Simulation summary

Within r2SCAN+rVV10, a surface Rh atom (bonded to 9 Rh, and to C of the adsorbate; 0.1 Å above the adsorbate-free surface's top heavy atom; one of 5 alike) beside intact adsorbed dicobalt hexacarbonyl tert-butylacetylene on Rh(111) (clean surface) (areal coverage of 1.01 per square nanometer) (remark: partly dissociated, with a bond stretched by over 18%; at best metastable, as a reacted form is lower) is found to have a shortest bond length Rh-Rh of 2.64 Å, a longest bond length Rh-Rh of 2.78 Å and a bond length Rh-C (to the adsorbate) of 1.95 Å.